1. YGaO2S in P4mm: r2SCAN+rVV10 volume per atom 15 Å3/atom
2. Hf3TiRh4As4 in P-43m: PET-OMat-S (machine-learned potential) volume per atom 18 Å3/atom
3. Ga2GeTe in I-42d, at p = 4 GPa: HSE06 volume per atom 25 Å3/atom
4. Ta4Mo in R-3m: r2SCAN+rVV10 volume per atom 17 Å3/atom